Simulation summary

rhombohedral Hf3SeTe2 (R32) was studied in r²SCAN, where its calculated energy gap equals 0.00 eV.